Computed values

Q: What does hybrid DFT (HSE06) give for SnZn2Hf2 in Cmmm (remark: without LO-TO splitting)?
A: The maximum zone-center phonon frequency (no LO-TO splitting) is 249 cm⁻¹.

Task: estimate the DFT (PBEsol) result for TaTi2Sb in P4/mmm.
Answer: electrical resistivity at 300 K 22.7 micro-ohm cm

Q: What does SCAN+rVV10 give for Sb2SnSe5 in P1?
A: The mean atomic volume is 33.2 A^3/atom.

Task: estimate the DFT (r2SCAN) result for Cu4Fe2SiGeS8 in Pm (remark: doubtful).
Answer: m_h* (harmonic average over directions) 1.566 m_e